Computed values

Within PET-OMat-S (machine-learned potential), Cs2MgCdAs2 (P-4m2, #115) is found to have a mean atomic volume of 32.9 Å^3/atom.
Within r²SCAN, a (11-20)-oriented surface of RuNiCu2 (R3m, #160) (6.4 Å thick layer) (remark: doubtful: the cells may be in different spin or electronic states, so their differences needn't come from the stated change) is found to have a net magnetic moment μ of 0.46 μB per atom.
Au_Cd in alpha-Cs2CdI4 (1/4 substitution) was studied in PBEsol, where its substitutional energy equals 2.27 eV.
Within PBEsol, Cs2Cd2SPo2 (C2/m, #12) is found to have a calculated minimum direct band gap of 1.029 eV.
Neutral N_i in Au2Cu (P-62m, #189) (supercell of 27 atoms) was studied in r2SCAN-L, where its N(E) within ~0.4 eV of EF equals 0.304 states/eV per atom.
Within PET-MAD-S 1.6 (machine-learned potential), BaSr2Mg2In2 (R-3m) is found to have a mean atomic volume of 35.6 Å^3/atom.
Mg2NiCu (Fm-3m, #225) was studied in PBEsol, where its formation energy per atom equals -0.09 eV per atom.
A (010)-oriented surface of RbO3 (P21/c, #14) (14.1 Å thick layer) was studied in r²SCAN, where its N(E) within ~0.2 eV of EF equals 0.670 states/eV per atom.
Neutral Vac_S (next to 2 Hf and 1 Pt) in HfPt4S4Se6 (C2/m, #12) (30-atom supercell, elemental reference states) was studied in PET-OMAD-S+D3(BJ) (machine-learned potential), where its formation energy equals 2.37 eV.
Within HSE06, a (11-20)-oriented surface of MnCo3 (P-6m2, #187) (6.1 Å thick layer) (remark: doubtful: it includes the strain energy of another functional's geometry) is found to have a surface energy σ of 0.22 J/m².
A (010)-oriented surface of HfW3C4 (C2/m, #12) (6.2 Å thick layer) was studied in HSEsol+SOC, where its N(E) within ~0.2 eV of EF equals 0.340 states/eV per atom.
Within PBEsol, a (100)-oriented slab of SrB2C2 (~8 Å thick ({110} of the parent tetragonal lattice)) is found to have a lattice parameter a of 4.020 angstrom, a b lattice parameter of 5.385 angstrom, a mean NN distance of 1.719 angstrom and a thickness excluding van der Waals radii of 7.024 angstrom.